DFT results

Sc2Ru3Ni (R-3m) | DFT-r2SCAN | density of electronic states g(E) within roughly 0.4 eV on either side of the Fermi level: 0.770 states/eV per atom
YWN2(001) slab (Pnma), t_film = 5.2 Å | rev-vdW-DF2 (remark: doubtful: it includes the strain energy of another functional's geometry) | surface energy: 2.83 J/m^2
ordered CaPtIn1.5Ga0.5 (Cm), point defect Ta_Ca (next to 3 Ga, 7 In and 3 Pt), substitution level 1/8 | DFT-r2SCAN | density of electronic states g(E) within roughly 0.4 eV on either side of the Fermi level: 0.398 states/eV per atom
Sc2Te3 (P-1), neutral Cu interstitial, 30-atom cell, Te-rich | SCAN+rVV10 (remark: doubtful: it includes the strain energy of another functional's geometry) | formation energy E_f: 0.69 eV
InSbSe3, neutral point defect Va_Sb in a sheet, 35-atom simulation cell, with respect to the elemental phases | PET-MAD-S 1.6 (machine-learned potential) | formation energy E_f: 1.68 eV
Nb2CN(110) slab (Cmc21), t_film = 4.1 Å | DFT-PBEsol | electron work function: 3.00 eV
FeNi5 (Pmmm) | DFT-PBEsol | bulk modulus K: 223 GPa
Y2Co3Ge (P63/mmc) | optB86b-vdW | density of electronic states g(E) within roughly 0.4 eV on either side of the Fermi level: 1.184 states/eV per atom
K2PtCl6-type Rb2ZrCl6, neutral point defect Cl_i, 36-atom simulation cell, with respect to the elemental phases | DFT (LDA) (remark: doubtful: it includes the strain energy of another functional's geometry) | formation energy E_f: 0.39 eV
TiFeAl2 (F-43m) | vdW-DF2 | V/N: 14.0 Å3/atom
Cd3Se2Te (Fdd2), S substituting for Se (site 2 of 3), 1 in 8 | LAK (remark: doubtful: it includes the strain energy of another functional's geometry) | energy of substitution: -0.17 eV
Pt9Cu2In (P4/mmm), neutral point defect Va_Pt (site 3 of 4), 24-atom simulation cell, with respect to the elemental phases | AM05 (remark: doubtful: it includes the strain energy of another functional's geometry) | formation energy E_f: 2.19 eV
BaSnZnSb2 (Cc) | DFT-HSE06 | density of electronic states g(E) within roughly 0.4 eV on either side of the Fermi level: 0.098 states/eV per atom
Ir4CuAl5 (P4/mmm), (110) surface, 8.4 Å film | rev-vdW-DF2 | density of electronic states g(E) within roughly 0.2 eV on either side of the Fermi level: 0.393 states/eV per atom
CaAg2In5 (Immm), point defect Zn_Ag, substitution level 1/6 | r²SCAN+SOC (remark: doubtful: it includes the strain energy of another functional's geometry) | energy of substitution: 0.20 eV
beta-B2O3(010) slab, t_film = 4.6 Å | DFT-r2SCAN (remark: doubtful: it includes the strain energy of another functional's geometry) | surface energy: 0.66 J/m^2; vs lab value: B2O3 (phase not stated): mean surface energy 0.096 J/m² (solid)